Calculated properties

formula	system	method	remark	⁷¹Ga QCC (C_Q) [MHz]
melt-quenched amorphous InGaZnO4 (quench rate 270 K/ps)	Ga atom (bonded to 5 O; 3.33 Å from the defect) at an O vacancy holding one H (charge -1; as H on metal; the missing O was bonded to 2 In and 2 Ga; nearest metals Ga at 2.1 Å, In at 2.4 Å, Ga at 2.4 Å, In at 2.8 Å and In at 3.2 Å)	LAK on r2SCAN geometries	such values missed their lab check; a learned potential made the glass; it may ionize in a larger cell; metals trap two of the electrons, and in HSE06 such forms are almost never as stable as charge +1; includes a lasting rearrangement of the glass	15.6